DFT results

When a 2D form of CoC2N2S2 (in-plane uniaxial ε = +3%, ⊥ shortest lattice translation) is calculated with DFT (PBE), the magnetic moment is 0.14 μ_B/atom.
We ran vdW-DF-cx on MnFe2 [C2/m] (-2.25% strain along the [100] axis, no transverse cell relaxation) (remark: doubtful) and found that its magnetic moment is 0.00 μ_B/atom.
When Mn6In2CN [P4/mmm] (-1.5% equibiaxial strain in (001)) is calculated with DFT (PBEsol), the magnetic moment is 0.76 μ_B/atom.
We ran rev-vdW-DF2 on CuVP2S6 [C2] and found that its magnetic moment is 0.20 μ_B/atom.
We ran DFT (PBE) on WMn3Zn4 [P4/mmm] and found that its magnetic moment is 1.15 μ_B/atom.
We ran hybrid DFT (HSE06) on Ag2MnN2 [P-3m1] and found that its magnetic moment is 0.48 μ_B/atom.
We ran DFT (PBE) on Fe2Pt3Ni3 [P4mm] (ε_[001] = +1%, uniaxial) and found that its magnetic moment is 1.15 μ_B/atom.
When vanadium dioxide [Pnnm] (using the MnO2 cell parameters) is calculated with DFT (r2SCAN), the magnetic moment is 0.00 μ_B/atom.
When Sr2RuNbO6 [I4/m] (-0.5% equibiaxial strain in (001)) is calculated with DFT (PBEsol), the magnetic moment is 0.10 μ_B/atom.
When nickel(II) oxide [Cmcm] is calculated with DFT (PBEsol), the magnetic moment is 0.00 μ_B/atom.
When BaSrCoO3 [C2/c] is calculated with PBE+U, the magnetic moment is 0.00 μ_B/atom.
When BiMn2SbO6 [R3] (biaxially strained by +2.25% in the (0001) plane, cell otherwise fixed) is calculated with DFT (PBEsol), the magnetic moment is 0.80 μ_B/atom.
We ran DFT (r2SCAN) on Li2Cr3NbO8 [Cc] and found that its magnetic moment is 0.00 μ_B/atom.
When TiCu3O4 [P2/m] (under an applied pressure of 1.5 GPa) is calculated with DFT (PBEsol), the magnetic moment is 0.12 μ_B/atom.
We ran DFT (PBEsol) on MoFe2Al [Fm-3m] (remark: not the ground state) and found that its magnetic moment is 0.19 μ_B/atom.
We ran DFT (PBE) on Ba2AlVSe6 [P4/mmm] and found that its magnetic moment is 0.07 μ_B/atom.